{"formula": "SrMgOsO6", "sg": "P312", "xc": "r²SCAN", "formation energy from the elements [eV atom⁻¹]": -1.97}
{"formula": "PuS2", "sg": "P4/nmm", "xc": "r²SCAN", "reflectivity (450 nm) [%]": 27, "reflectivity (550 nm) [%]": 39, "reflectivity (633 nm) [%]": 48, "reflectivity (650 nm) [%]": 50}
{"formula": "Y3RhIr2In2Sn", "sg": "Amm2", "xc": "r²SCAN", "distance between the nearest rhodium and tin atoms [Å]": 2.69, "distance between the nearest rhodium and indium atoms [Å]": 2.75, "distance between the nearest iridium and tin atoms [Å]": 2.81, "distance between the nearest yttrium and iridium atoms [Å]": 2.97}
{"formula": "C6H2Cl3I", "sg": "P21/c", "xc": "r²SCAN+rVV10", "average Bader volume per C atom [Å^3]": 10.0, "average Bader volume per H atom [Å^3]": 6.1, "average Bader volume per I atom [Å^3]": 41.3, "average Bader volume per Cl atom [Å^3]": 29.3}